La2SeS3 in Pc; MACE-MPA-0 (machine-learned potential); volume 23.8 A^3/atom
CuAlGe in F-43m; r2SCAN+D3(BJ)-ATM+SOC; volume 15.6 A^3/atom
BaIrS2 in Cmcm; MACE-MPA-0 (machine-learned potential); volume 24.6 A^3/atom
Mn3Si4 in I4/mmm; r²SCAN; volume 10.9 A^3/atom
CrPd3Pt in Cm; PET-OMat-S (machine-learned potential); volume 14.9 A^3/atom
Ga2SiSe in I-42d; r²SCAN; volume 23.2 A^3/atom
Hg2Zn7CdS4Se6 in Cm; Stillinger-Weber (force field); volume 23.0 A^3/atom
TiWMoAl in F-43m; GGA-PBEsol; volume 15.3 A^3/atom
BaCaPt3Cu in R3m; r2SCAN+SOC; volume 19.4 A^3/atom
K2NiF4-type potassium tetrafluorocobaltate(II) in I4/mmm; r²SCAN; volume 15.2 A^3/atom
SnSi2Ge3C2 in Pmm2; PET-OMat-S (machine-learned potential); volume 16.5 A^3/atom
TaNbWMo in F-43m; PET-MAD-S 1.6 (machine-learned potential); volume 16.9 A^3/atom